Simulation summary

LiAg2Al3Te6 (P31m) / r2SCAN / formation energy -0.43 eV atom⁻¹